Calculated properties

r²SCAN ΔSCF on r²SCAN+rVV10 geometries predicts that a Si atom (in C3H9Si; bonded to 3 C, and to O of the surface) of the adsorbed product of the step O-H* + SiMe3(NMe2) → O-SiMe3* + HNMe2 on hydroxylated hexagonal La2O3(0001), with 10.0 OH per nm² (coverage 0.83 per nm²) (remark: not checked against measurements; one of several forms of this termination; the surface is metastable, as it has a lower form; the product may have lower forms) has an initial-state part of the Si 2p3/2 shift (relative to Si bonded to N and 3 C in gaseous SiMe3(NMe2)) of -0.43 eV. r²SCAN ΔSCF on r²SCAN+rVV10 geometries gives a Si atom (bonded to 2 N and 2 C) of intact adsorbed SiMe2(NMe2)2 on TiN(100) (clean surface) (surface coverage 0.86 nm⁻²) (remark: not checked against measurements) an initial-state part of the Si 2p3/2 shift (relative to Si bonded to 2 N and 2 C in gaseous SiMe2(NMe2)2, after adding the adsorbate-free surface's work function) of 1.62 eV. r²SCAN ΔSCF on r²SCAN+rVV10 geometries gives a Si atom (bonded to N and 3 C) of intact adsorbed SiMe3(NMe2) on bare Cu(111) (coverage 1.14 per nm²) (remark: not checked against measurements) an initial-state part of the Si 2p3/2 shift (relative to Si bonded to N and 3 C in gaseous SiMe3(NMe2), after adding the adsorbate-free surface's work function) of 1.68 eV. r²SCAN ΔSCF on r²SCAN+rVV10 geometries gives a Si atom (bonded to 2 N and 2 C) of intact adsorbed SiMe2(NMe2)2 on bare C54-TiSi2(001) (coverage 0.64 per nm²) (remark: its lab check passed, but had no case like this; the thin slab distorts; the surface is metastable, as it has a lower form) a Si 2p3/2 core-level shift excluding final-state screening, relative to the same line of the substrate of 1.33 eV. r²SCAN ΔSCF on r²SCAN+rVV10 geometries gives a Si atom (bonded to 2 N and 2 C) of intact adsorbed SiMe2(NMe2)2 on Ru(0001)-p(2×2)-O (θ = 1/4, hcp sites) (surface coverage 0.99 nm⁻²) (remark: not checked against measurements) an initial-state part of the Si 2p3/2 shift (relative to Si bonded to 2 N and 2 C in gaseous SiMe2(NMe2)2, after adding the adsorbate-free surface's work function) of 1.87 eV. r²SCAN ΔSCF on r²SCAN+rVV10 geometries gives a Si atom (bonded to O and 3 C) of intact adsorbed SiMe3(OMe) on bare NiSi(010), in the setting Pnma, whose b is the shortest axis (coverage 0.89 per nm²) (remark: not checked against measurements; the thin slab distorts; the surface is metastable, as it has a lower form) an initial-state part of the Si 2p3/2 shift (relative to Si bonded to O and 3 C in gaseous SiMe3(OMe), after adding the adsorbate-free surface's work function) of 2.29 eV. r²SCAN ΔSCF on r²SCAN+rVV10 geometries gives a surface Si atom (bonded to 3 O, and to N of the adsorbate; 1.4 Å below the adsorbate-free surface's top heavy atom) beside reacted Mo(NMe2)4 (split into C6H18MoN3 (on O) and C2H6N (on Si)) on dried amorphous SiO<sub>2</sub> surface with strained, exposed Si and a free OH density of 1.4 nm⁻² (surface coverage 0.69 nm⁻²) (remark: its lab check passed, but had no case like this; one small patch, and a learned potential made the glass; the surface is metastable, as it has a lower form; other products may be lower) a Si 2p3/2 core-level shift excluding final-state screening, relative to the same line of the substrate of -0.35 eV. r²SCAN ΔSCF on r²SCAN+rVV10 geometries gives a Si atom (in H2ISi; bonded to 2 H and I, and to Si of the surface) of reacted SiH2I2 (split into H2ISi (on Si) and I (on Si)) on unpassivated silicon (100) in the p(2×2) tilted-dimer structure (surface coverage 0.85 nm⁻²) (remark: not checked against measurements; other products may be lower) a Si 2p3/2 core-level shift in the initial-state approximation, referenced to Si with 2 H and 2 I bonded neighbours in gaseous SiH<sub>2</sub>I<sub>2</sub> of 0.07 eV. r²SCAN ΔSCF on r²SCAN+rVV10 geometries gives a Si atom (bonded to N and 3 C) of intact adsorbed SiMe3(NMe2) on distorted form of the adsorbate-free c-TaN(100) surface (surface coverage 0.65 nm⁻²) (remark: not checked against measurements; the thin slab distorts; the surface is metastable, as it has a lower form; the slab is probably too thin, so it may be 0.4 eV off; at best metastable, as a reacted form is lower) an initial-state part of the Si 2p3/2 shift (relative to Si bonded to N and 3 C in gaseous SiMe3(NMe2), after adding the adsorbate-free surface's work function) of 1.77 eV. r²SCAN ΔSCF on r²SCAN+rVV10 geometries predicts that a Si atom (bonded to 4 C) of intact adsorbed SiMe4 on RuAl(110) (clean surface) (surface coverage 1.00 nm⁻²) (remark: not checked against measurements) has an initial-state part of the Si 2p3/2 shift (relative to Si bonded to 4 C in gaseous SiMe4, after adding the adsorbate-free surface's work function) of 1.00 eV.